## zinc-blende GeSi, tungsten substituting for silicon, chemically ordered model, uncharged defect, 2 unpaired e⁻
HSE06 (partly with r2SCAN force constants) + T-matrix results
remark: not checked against measurements; leaves out scattering by the defect's spin or reorientation; from a small supercell, whose images affect the defect strongly; the real, disordered material conducts heat much less well
lowest-lying phonon scattering resonance frequency, phase-shift derived, sharp or broad: 1.9 THz